Calculated properties

formula  symmetry  functional  result
Sr6YSc(BO3)6  R-3  r2SCAN  O 2p electron count per atom (filled states) 5.1; centroid of the occupied O 2p PDOS (E_VBM = 0) -2.34 eV
Ag3AuZn6  P21/m  r2SCAN  Ag 4d electron count per atom (filled states) 9.9; silver 4d band centre (filled states only, Fermi level at zero) -5.43 eV; Au 5d electron count per atom (filled states) 9.8; gold 5d band centre (filled states only, Fermi level at zero) -5.16 eV; Zn 3d electron count per atom (filled states) 10; zinc 3d band centre (filled states only, Fermi level at zero) -7.84 eV
Sc2IrCuGa4  Amm2  r2SCAN  Sc 3d electron count per atom (filled states) 1.8; scandium 3d band centre (filled states only, Fermi level at zero) -2.06 eV; Ir 5d electron count per atom (filled states) 8.1; iridium 5d band centre (filled states only, Fermi level at zero) -2.92 eV; Cu 3d electron count per atom (filled states) 9.6; copper 3d band centre (filled states only, Fermi level at zero) -3.69 eV
Cs2Li2TiO4  P-1  r2SCAN  Cs 5p electron count per atom (filled states) 5.9; centroid of the occupied Cs 5p PDOS (E_VBM = 0) -7.19 eV; Ti 3d electron count per atom (filled states) 2.2; centroid of the occupied Ti 3d PDOS (E_VBM = 0) -1.88 eV; O 2p electron count per atom (filled states) 5.2; centroid of the occupied O 2p PDOS (E_VBM = 0) -1.25 eV